Simulation summary

HSE06 hybrid DFT gives HgSeTe4Zn4 in #8 (at p = 4.5 GPa) a theoretical E_gap of 1.62 eV.